Within hybrid DFT (HSE06), Ba₂ZnWO₆ (space group Fm3̄m, No. 225) is found to have an onset of strong absorption (10 per μm) of 4.777 eV, a reflectance at 589 nm of 13.79 %, a refractive index at 589 nm of 2.182, an extinction coefficient at 589 nm of 0.000, a refractive index at 193 nm of 2.022 and an extinction coefficient at 193 nm of 1.758.
Ba3SnF2 (space group Cmcm) (at 1 GPa) was studied in DFT (r2SCAN), where its onset of strong absorption (10 per μm) equals 1.290 eV, its reflectance at 589 nm equals 39.68 %, its refractive index at 589 nm equals 3.097, its extinction coefficient at 589 nm equals 1.937, its refractive index at 193 nm equals 0.749 and its extinction coefficient at 193 nm equals 0.833.
Within rev-vdW-DF2, Lu₂Ge₂O₅ (space group P3̄m1, No. 164) (at the lattice parameters of Sc₂Ge₂O₅) (remark: doubtful: the k-mesh, or the interpolation on it, may be too coarse) is found to have an onset of strong absorption (10 per μm) of 2.406 eV.
chalcopyrite MgSiAs₂ (space group I4̄2d, No. 122) (under +2.25% shear between [100] and [001]) was studied in hybrid DFT (HSE06), where its onset of strong absorption (10 per μm) equals 3.001 eV, its reflectance at 589 nm equals 27.19 %, its refractive index at 589 nm equals 3.179, its extinction coefficient at 589 nm equals 0.001, its refractive index at 193 nm equals 1.842 and its extinction coefficient at 193 nm equals 2.539.
NaNCO (space group Pm, No. 6) was studied in hybrid DFT (HSE06), where its onset of strong absorption (10 per μm) equals 6.485 eV, its reflectance at 589 nm equals 6.236 %, its refractive index at 589 nm equals 1.666, its extinction coefficient at 589 nm equals 0.000, its refractive index at 193 nm equals 2.498 and its extinction coefficient at 193 nm equals 0.092.
La2CdO4 (space group Cmce) (on the lattice of La2CuO4) was studied in hybrid DFT (HSE06), where its onset of strong absorption (10 per μm) equals 5.342 eV, its reflectance at 589 nm equals 14.62 %, its refractive index at 589 nm equals 2.238, its extinction coefficient at 589 nm equals 0.000, its refractive index at 193 nm equals 2.957 and its extinction coefficient at 193 nm equals 0.730.
Within DFT (r2SCAN), In₄AlP₄Sb (space group Imm2, No. 44) (biaxially strained by +3% in the (001) plane) is found to have an onset of strong absorption (10 per μm) of 2.081 eV, a reflectance at 589 nm of 34.33 %, a refractive index at 589 nm of 3.761, a refractive index at 193 nm of 1.215 and an extinction coefficient at 193 nm of 2.439.
Within hybrid DFT (HSE06), pyrochlore Bi₂Sn₂O₇ (space group Fd3̄m, No. 227) is found to have an onset of strong absorption (10 per μm) of 4.724 eV, a reflectance at 589 nm of 15.31 %, a refractive index at 589 nm of 2.286, an extinction coefficient at 589 nm of 0.000, a refractive index at 193 nm of 2.755 and an extinction coefficient at 193 nm of 1.427.
Within GW (G0W0 from r2SCAN), Mn₃MoO₆ (space group R3̄, No. 148) is found to have an onset of strong absorption (10 per μm) of 0.896 eV, a refractive index at 193 nm of 2.171 and an extinction coefficient at 193 nm of 0.894.
K₂CuAuCl₆ (space group I4/mmm, No. 139) was studied in hybrid DFT (HSE06), where its onset of strong absorption (10 per μm) equals 0.705 eV, its refractive index at 589 nm equals 0.964, its extinction coefficient at 589 nm equals 1.795, its refractive index at 193 nm equals 1.568 and its extinction coefficient at 193 nm equals 0.349.
Mg₃BN₃ (space group P4/mmm, No. 123) (biaxially strained by +1% in the (001) plane) was studied in mBJ, where its onset of strong absorption (10 per μm) equals 4.400 eV, its reflectance at 589 nm equals 11.84 %, its refractive index at 589 nm equals 2.049, its extinction coefficient at 589 nm equals 0.033, its refractive index at 193 nm equals 2.322 and its extinction coefficient at 193 nm equals 0.525.
Experimentally, TiO2 (phase not stated) has a refractive index of 2.9 (at 488 nm, 298 K). pyrite-type TiO₂ (space group Pa3̄, No. 205) was studied in GW (G0W0 from PBEsol), where its onset of strong absorption (10 per μm) equals 3.516 eV, its reflectance at 589 nm equals 23.50 %, its refractive index at 589 nm equals 2.882, its extinction coefficient at 589 nm equals 0.000, its refractive index at 193 nm equals 2.094 and its extinction coefficient at 193 nm equals 1.175.
Within DFT (r2SCAN), Sr2ZrO2Se2 (space group I4/mmm) (on the lattice of Sr2ZrO2S2) is found to have an onset of strong absorption (10 per μm) of 2.879 eV, a reflectance at 589 nm of 22.32 %, a refractive index at 589 nm of 2.789, an extinction coefficient at 589 nm of 0.067, a refractive index at 193 nm of 2.561 and an extinction coefficient at 193 nm of 1.449.
Within DFT (r2SCAN), Cs₂Al₂Se₃S (space group Pm, No. 6) is found to have an onset of strong absorption (10 per μm) of 4.444 eV, a reflectance at 589 nm of 11.01 %, a refractive index at 589 nm of 1.993, an extinction coefficient at 589 nm of 0.000, a refractive index at 193 nm of 2.329 and an extinction coefficient at 193 nm of 1.282.
Within r2SCAN+rVV10, HgSnSeTe (space group P6₃mc, No. 186) (at a pressure of 1.5 GPa) is found to have an onset of strong absorption (10 per μm) of 1.482 eV, a reflectance at 589 nm of 37.38 %, a refractive index at 589 nm of 3.735, an extinction coefficient at 589 nm of 1.199, a refractive index at 193 nm of 1.334 and an extinction coefficient at 193 nm of 2.072.
Within DFT (r2SCAN), LiAg₂Cl₃ (space group Cmcm, No. 63) is found to have an onset of strong absorption (10 per μm) of 4.020 eV, a reflectance at 589 nm of 12.16 %, a refractive index at 589 nm of 2.071, an extinction coefficient at 589 nm of 0.000, a refractive index at 193 nm of 2.015 and an extinction coefficient at 193 nm of 0.663.